Calculations on the etch step Cl2(g) → Cl (held as an anion, near the surface but with no covalent bond to it) + Cl (on a further Si and a further Si), with the surface's Si-Si parted (the first reaction of Cl2 near the Ge-Si back bond of (*Si)2(*SiCl)GeCl; Ge in place of the reacting Si atom) on Si(100)-(2×1), with one Cl on each dimer atom (1.18 nm² cell) with HSE06-D3(BJ)//r2SCAN+rVV10 (remark: not checked against measurements) yield an adsorption energy before reaction (negative if bound) of -0.21 eV and a reaction energy (from the separated reactants to the product) of 0.47 eV.

With r2SCAN+rVV10, we obtain for the reaction Ta-O-H* + HfCl4 → Ta-O-HfCl3* + HCl (next cycle's ligand exchange; following O-H* + TaCl5 → O-TaCl4* + HCl and then O-TaCl4* + H2O → O-TaCl3(OH)* + HCl and then O-TaCl3(OH)* + H2O → O-TaCl2(OH)2* + HCl and then O-TaCl2(OH)2* + H2O → O-TaCl(OH)3* + HCl and then O-TaCl(OH)3* + H2O → O-Ta(OH)4* + HCl; the grafted Ta is bonded to one O and one OH of the surface) on α-cristobalite SiO₂(101) surface with a single-silanol density of 4.9 nm⁻² (1.63 nm² cell) (remark: not checked against measurements) an adsorption energy before reaction (negative if bound) of -2.14 eV, a reaction energy (from the separated reactants to the separated products) of -0.92 eV, a reaction energy (from the separated reactants to the separated products, at the best site found) of -1.07 eV, a reaction energy (from the separated reactants to the adsorbed products, before desorption) of -1.24 eV and a desorption energy of the gaseous product of 0.32 eV.